DFT results

formula  space group  method  remark  bulk modulus B [GPa]
Zr2AuAs4 (zirconium gold arsenide)  P-4m2, tetragonal  PET-OMat-S (machine-learned potential)  -  107
MgGe4Se5  C2/m  PBEsol  -  65
intermetallic AuInSn2  P4mm, tetragonal  MACE-MPA-0 (machine-learned potential)  -  53
Zr6PtBiSb (zirconium platinum bismuth antimonide)  P-6, hexagonal  PBEsol  -  124
intermetallic Ta2RhRu  P4/mmm, tetragonal  PBEsol  -  262
CuNb2O6 (copper niobium oxide)  P-1, triclinic  r2SCAN  not the ground state  110
InAl3P2Sb2  Cm, monoclinic  PBEsol  -  63
Cd4Mg2Se3STe2  C2, monoclinic  PBEsol  -  47
In3BN4  P-43m, cubic  rev-vdW-DF2  -  159
NaIrS2 (sodium iridium sulfide)  P-3m1, trigonal  PET-OMat-S (machine-learned potential)  -  72
LaYO2 (lanthanum yttrium oxide)  R-3m, rhombohedral  LDA  -  110
intermetallic NbMn4In  F-43m, cubic  HSE12s  -  74